Computed values

compound & symmetry & system & method & remark & result \\
\hline
Hf1 O4 Si1 & I4$_1$/amd & pair made of substitutional P on the Si site and substitutional Ti on the Hf site, most stable geometry for each charge state & DFT-HSE06 & the supercell may bias an open shell's anisotropy; not checked against measurements & ΔE$_f$ (q = -1, E$_F$ = E$_{VBM}$) at a hydrostatic volume change ΔV/V$_0$ = -1.5% 63 meV; ΔE$_f$ (q = -1, E$_F$ = E$_{VBM}$) at a hydrostatic volume change ΔV/V$_0$ = +1.5% -80 meV; strain-induced shift in formation energy under -2% in-plane biaxial strain on (001), q = -1, E$_F$ = E$_{VBM}$ 102 meV; strain-induced shift in formation energy under +2% in-plane biaxial strain on (001), q = -1, E$_F$ = E$_{VBM}$ -211 meV; ΔE$_{form}$ (-1% strain, uniaxial stress ∥ [100], q = -1, E$_F$ at VBM, most stable orientation) 22 meV; ΔE$_{form}$ (+1% strain, uniaxial stress ∥ [100], q = -1, E$_F$ at VBM, most stable orientation) -50 meV \\
amorphous mixed oxide of indium, gallium and zinc in the atomic proportions 1:1:2 & - & O atom (neighbours Ga at 1.85 Å (which has 4 O), Ga at 1.87 Å (4 O), Zn at 1.89 Å (4 O); 3.71 Å from the defect) at an O vacancy (charge 0; the missing O was bonded to 2 Ga and 1 Zn; nearest metals Zn at 1.5 Å, Ga at 1.8 Å, Ga at 2.1 Å, Zn at 3.1 Å and Zn at 3.3 Å) & LAK ΔSCF on r²SCAN geometries & not checked against measurements; a learned potential made the glass; includes a lasting rearrangement of the glass & O 1s core-level shift (CLS) from the mean O binding energy in the pristine film 0.32 eV \\
Cl transfer from adsorbed SiCl2CH3 to the Si/Ti-terminated C54-TiSi2(131) surface (unit cell with a < b < c) to give SiClCH3* and Cl* & - & - & rev-vdW-DF2 & - & TS Si···Cl distance (bond cleavage) 2.76 Å; ν$_{imag}$ of the transition state (magnitude, slab frozen) 109 cm⁻¹; Q$_{ads}$^TS (Bader, net) -0.85 e; ZPE(TS) − ZPE(reactant state) -0.02 eV \\
the reaction Ir(CH2CHCH2)3* → Ir(CH2CHCH2)2(CH2CCH2)* + H* on Ir(111) precovered with 5.6 CO per nm² & - & 1.61 nm² cell & optB88-vdW//rev-vdW-DF2 & the same calculation in rev-vdW-DF2 missed its lab check on clean surfaces' barriers; the barrier may be too low, as DFT didn't follow the whole path; any barrier to entering the layer is left out & apparent activation energy relative to the gas-phase reactant -0.76 eV \\
(001)-oriented polar orthorhombic Hf$_{0.5}$Zr$_{0.5}$O$_2$ (space group Pca2_1) between short-circuited titanium-terminated TiN(111) electrodes & - & 8 cation planes thick, ordered alloy, rock-salt TiN strained to fit the film, abrupt single-domain model, polarization counted from cubic fluorite, with Zr in place of all the outermost cations at its top interface, polarized toward the top interface, at the interface that the polarization points toward & r²SCAN+rVV10 & not checked against measurements; the film reconstructed here & interface distance d from the film's terminal cations to the electrode's first atomic layer 2.58 Å; Δz$_{buckling}$ (first electrode layer) 0.29 Å; electrode Bader charge (half nearest the interface) 5.73 e/nm²; average Bader charge per O atom in the film's outermost O layer -1.42 e; signed distance from the film's outermost cation plane to its outermost oxygen atom (outward positive) 1.50 Å \\
amorphous In-Zn-O with In:Zn = 1:5 & - & Zn atom (with a share of the trapped electrons; neighbours O at 1.94 and 2.06 Å; nearest metal Zn at 2.43 Å; 2.04 Å from the defect) at interstitial H (charge -1; as a hydroxyl; nearest metals Zn at 2.0 Å, Zn at 2.3 Å, Zn at 2.5 Å, Zn at 2.5 Å and Zn at 2.8 Å) & DFT-r2SCAN & such values missed their lab check; a learned potential made the glass; it may ionize in a larger cell; metals trap two of the electrons, and in HSE06 such forms are almost never as stable as charge +1 & electric quadrupole interaction constant C_Q(⁶⁷Zn) 40.7 MHz; asymmetry parameter η of the electric field gradient tensor 0.81 \\
S3 Se1 Zn4 & P$\bar{4}$3m & B interstitial defect, chemically ordered alloy & DFT-HSE06 & a lower state may be missing; a further charge may be stable; this method missed its lab check & most positive thermodynamically stable charge state 3 e; lowest stable net charge -1 e \\
Ga substituting for Al at the Σ7 (321)[-111] symmetric tilt grain boundary in fcc Al & - & one Ga atom per 0.30 nm² of boundary, pulled along its normal at 0 K with the lateral lattice held, 52-site bicrystal 4.9 Å across at its narrowest with boundaries 14 Å apart & DFT-PBEsol & not checked against measurements; a rearranged structure's, as it gave way in part first, so it may depend much on the loading steps; usually a few % past an instability & peak normal stress σ$_{max}$ in an ab initio tensile test 9.2 GPa \\
single Zn atom adsorbed at the B step edge (triangular microfacet) of Au(111) & - & - & transition-state theory on RPBE with r²SCAN+rVV10's prefactor & the same calculation in r2SCAN+rVV10 missed its lab check on barriers; only a scale, as the barrier is under 3 kT & step-down hop rate per path at 250 °C 2.5e+11 s⁻¹; step-down hop rate per path at 400 °C 4e+11 s⁻¹ \\
ferroelectric SrBi$_2$Ta$_2$O$_9$ & - & substitutional Cr on the Bi site & DFT-HSE06 & less sure for a partly filled d or f shell; the host's gap is unsure; this method missed its lab check & ε(3+/0) − E$_v$ 1.52 eV; E$_c$ − ε(3+/0) 2.23 eV; ε(0/−) − E$_v$ 2.93 eV; E$_c$ − ε(0/−) 0.83 eV \\
low-cristobalite SiO$_2$(101) (single-silanol coverage: 4.9 nm⁻²) & - & band of the bend of OH bonded to Si (mixed with the Si-O stretch of OH bonded to Si; motion of the slab's own bonds; one mode per cell) at the reacting site before the step O-H* + InMe3 → O-InMe2* + CH4, 1.6 nm² per periodic cell & r²SCAN+rVV10 & such values missed their lab check in r2SCAN+rVV10 & harmonic frequency 983 cm⁻¹ \\
bare W(110) & - & F atom (bonded to 3 W of the surface) of reacted CF2 (split into CF (on W) and F (on W)), coverage 0.88 per nm² & r²SCAN ΔSCF on r²SCAN+rVV10 geometries & its lab check passed, but had no case like this; other products may be lower & F 1s BE (vs. E$_F$, one-point calibration to experiment) 684.87 eV \\
rutile GeO2 & P42/mnm & Hg on Ge's site, charge -1, spin 1/2, about D2h symmetry, nucleus: O with 2 Ge at 1.78 Å and 1 Hg at 2.15 Å, 2.15 Å from the atom with the most spin, mean of 2 alike & r²SCAN on HSE06 geometries & in a test radical the isotropic part was over 25% off the all-electron value & isotropic ¹⁷O HFCC 13.4 MHz; A$_{dip}$(¹⁷O) (A∥ = A$_{iso}$ + 2A_dip) 0.35 MHz \\
one Br atom on free-standing pristine monolayer 1H-WSe2 & - & at the transition state for passing through & RPBE-D3(0) on r²SCAN+rVV10 geometries & bonds of the sheet break open; new bonds form within the sheet & total m$_{spin}$ 1 μ_B; μ$_{anti}$,max (PAW sphere) 0.24 μ_B; m$_{max}$ in the PAW sphere 0.24 μ_B \\
(2×1)-reconstructed Ge(100) surface with each dimer capped by one OH and one H and all OH on the same side of the row & - & band of the O-H stretch of OH bonded to Ge (one mode per cell) at the reacting site after the step O-H* + HfCl4 → O-HfCl3* + HCl, 1.3 nm² per periodic cell & r²SCAN+rVV10 & the product may have lower forms & mean bond length ⟨r⟩ of the stretching bonds 0.964 Å; longitudinal Cartesian force constant between the bonded atoms 49.1 eV/Å² \\
Ta_Al at the Σ3 (112)[1$\bar{1}$0] STGB in CsCl-type RhAl & - & segregation site: most open Al, boundary area per solute atom = 0.87 nm² & DFT-r2SCAN & not checked against measurements & energy of the segregated solute minus that of the solute on a substitutional site in bulk RhAl -0.69 eV \\
Ga$_2$O$_3$ in the amorphous state & - & Ga atom (bonded to 5 O and 1 H; to 5 O without the defect; 2.15 Å from the defect) at interstitial H (charge -1; as H on metal; nearest metals Ga at 1.5 Å, Ga at 2.2 Å, Ga at 2.7 Å, Ga at 2.8 Å and Ga at 2.9 Å) & LAK on r²SCAN geometries & such values missed their lab check; a learned potential made the glass; usually not the lowest form at this charge & C_Q(⁷¹Ga) -12.5 MHz \\
N-doped amorphous In-Zn-O (one N_O, In:Zn = 1:2) & - & replacing O at a site with unrelaxed neighbours Zn at 1.94 Å, In at 2.17 Å, In at 2.17 Å, Zn at 2.32 Å, Fermi level set at the CBM, relative to ½N$_2$ and ½O$_2$ reservoirs & HISS & a learned potential made the glass; not checked against measurements, and a related check on crystals missed; one site in one model; includes a lasting rearrangement of the glass & formation energy in charge state +1 6.44 eV; formation energy in charge state -1 4.31 eV \\
Ni at the coincidence heterointerface formed by Ta-terminated trigonal Ta$_2$N(0001) and Cu(111) & - & solute at the most open of the Cu sites, 0.72 nm² of interface per solute, matching 13:9 surface unit cells, rotated 13.9°, Ta$_2$N at -1.2% and -1.2% strain & DFT-r2SCAN & not checked against measurements; an idealized interface, with no sites tried inside the Ta2N & E$_{seg}$ relative to a substitutional site in bulk Cu (negative if bound) -0.24 eV \\
gaseous WF5(NiPr2) & - & name: (diisopropylamido)pentafluorotungsten & binary-encounter-Bethe (BEB) theory on Hartree-Fock orbitals with an ωB97M-V threshold & not checked against measurements & electron-impact ionisation rate coefficient for Maxwellian electrons at kT = 2 eV 1.8e-16 m³/s; electron-impact ionisation rate coefficient for Maxwellian electrons at kT = 3 eV 1.9e-15 m³/s; electron-impact ionisation rate coefficient for Maxwellian electrons at kT = 5 eV 1.7e-14 m³/s; electron-impact ionisation rate coefficient for Maxwellian electrons at kT = 10 eV 1.2e-13 m³/s \\
added Mg atom in a-Nb$_2$O$_5$ & - & charge q = +2, average of all cells & r²SCAN+rVV10 on r²SCAN geometries & not checked against measurements; a learned potential made the glass & overall barrier to travel 10 Å from the most stable position 1.64 eV \\
Si & Fd$\bar{3}$m & Pt on Si's site at the perfect screw dislocation, Burgers vector 1/2⟨110⟩, line along ⟨110⟩, core structure: glide set, reconstructed with a double period, one defect per 15.4 Å of line & DFT-r2SCAN & this method missed its lab check & dislocation binding energy of the defect with charge 0, positive if attractive 1.51 eV \\
rock-salt MgO & - & substitutional Cr on the Mg site, charge +1, spin 3/2, about Oh symmetry, nucleus: Mg with 6 O at 2.08 to 2.12 Å, 2.99 Å from the atom with the most spin, mean of 12 alike & DD-PBE0 on HSE06 geometries & - & ²⁵Mg nuclear quadrupole coupling constant -0.95 MHz; atomic spin population (Voronoi partitioning) 0.001 electrons \\
Hf1 O4 Zr1 & Pc & substitutional Rh on the Hf site, polar orthorhombic phase, Hf and Zr in alternate (001) planes, charge -2, spin 1/2, about C1 symmetry, nucleus: Rh with 5 O at 2.08 to 2.26 Å, part of the defect and with the most spin & DD-PBE0 on HSE06 geometries & transition-metal guests' couplings missed their lab check; the orbital term is left out, and may be large & ¹⁰³Rh isotropic hyperfine parameter a 4.45 MHz; anisotropic ¹⁰³Rh hyperfine constant b (A∥ = a + 2b) -23.4 MHz \\
gaseous Si(vinyl)F2 & - & name: difluoro(vinyl)silicon & binary-encounter-Bethe (BEB) theory on Hartree-Fock orbitals with an ωB97M-V threshold & this method missed its lab check & peak electron-impact TICS 8.79 Å² \\
an extra Ni atom in organosilicate glass (SiCOH) with CH2 as a quarter of its bridges & - & charge 0, mean over cells' lowest sites & DFT-r2SCAN & not checked against measurements; the glass is a bond-switching model & incorporation energy with respect to bulk Ni 2.82 eV; solution energy relative to a free Ni atom -1.77 eV \\
4H-SiC & P6$_3$mc & pair made of substitutional B on the Si site and substitutional Sc on the Si site, 4H polytype, charge -1, spin 1/2, on the hexagonal site of Si and the quasi-cubic site of Si, about Cs symmetry, nucleus: Si with 4 C at 1.87 to 1.90 Å, 1.88 Å from the atom with the most spin, mean of 2 alike & DFT-HSE06 & the isotropic part lacks core polarization & ²⁹Si Fermi contact term 30.2 MHz; b(²⁹Si) (A∥ = a + 2b) 0.36 MHz \\
rearranged bare monoclinic ZrO$_2$(001) after adsorption of 11.2 HBr/nm² & - & removal of one surface atom as ZrBr4(g), 1.07 nm² slab cell & RPBE//r²SCAN+rVV10 & not checked against measurements; a rebuilt layer, which a real surface needn't reach; an upper bound & energy cost of removal at the easiest site found, with any ligands abstracted from the surface -0.48 eV \\
Al(CH3)3 adsorbed on Al-terminated NiAl(100) & - & - & detailed balance with unit sticking on optB88-vdW//rev-vdW-DF2 & the same calculation in rev-vdW-DF2 missed its lab check on binding energies; some starts fell apart, so it may be short-lived & log10 k$_{des}$(200 °C) in s⁻¹ 3.7; log10 k$_{des}$(300 °C) in s⁻¹ 6.2; log10 k$_{des}$(400 °C) in s⁻¹ 8.0 \\
amorphous Ta$_{39}$Al$_{14}$N$_{47}$ with one added V atom & - & atom relaxed after insertion at the largest voids, unweighted mean over sites & DFT-r2SCAN & a learned potential made the glass & net Bader charge on V in the relaxed resting position 1.15 e; Bader volume of V at rest 10.6 Å³; magnetic moment on V at its relaxed site 1.30 μ_B; separation of the vanadium atom from its closest neighbor in the relaxed state 1.97 Å \\
wurtzite AlN & P63mc & Hf on Al's site next to a vacancy of Al, charge +1, spin 3/2, about Cs symmetry, nucleus: N with 2 Al at 1.84 Å and 1 Hf at 1.96 Å, 3.27 Å from the atom with the most spin & DFT-HSE06 & the ground state is unsure & ¹⁴N A-tensor eigenvalue of smallest magnitude 3.43 MHz; principal component of A(¹⁴N) with the second-largest magnitude 3.44 MHz; principal ¹⁴N hyperfine coupling constant of largest magnitude 10.4 MHz; core-polarization contribution to the ¹⁴N isotropic hyperfine coupling constant -2.49 MHz \\
fluorinated monoclinic HfO2(-111), with 18.3 F per nm² & - & Mo atom (bonded to O and 4 Cl, and to F of the surface) of intact adsorbed MoOCl4, coverage 0.76 per nm² & HSE06 ΔSCF on r²SCAN+rVV10 geometries & not checked against measurements; the surface is metastable, as it has a lower form; less sure for a transition metal in a compound & Mo 3d5/2 binding energy shift vs. gaseous MoOCl$_4$ (reference Mo bonded to O and 4 Cl) -0.92 eV \\